Computed values

Task: estimate the DFT (r2SCAN) result for WTi3O8 (C2/m).
Answer: density of states within about 0.4 eV of the Fermi level 0.405 states/eV per atom, spin polarisation near the Fermi level 53.48 % and largest spin moment on one atom 0.541 μB

Q: What does r2SCAN-L give for Ti3C2Si (P63/mmc)?
A: The density of states within about 0.4 eV of the Fermi level is 0.321 states/eV per atom.